clean (110) facet of W, Mo(CO)6 adsorbed on a full inhibitor layer of CF3COOH (bound by CF3COOH → C2OF3* + O* + ½ H2; 3.4 per nm²), less one molecule per cell,, 1.48 nm² surface unit cell by r2SCAN+rVV10 (remark: the adsorbed precursor has a lower state, perhaps behind a barrier) => shortest distance from the molecule's C to the surface's W 2.10 Å, vertical position of the precursor's Mo atom relative to the topmost non-hydrogen atom of the unperturbed layer, positive above -1.0 Å, q_Bader of the adsorbed molecule -1.79 e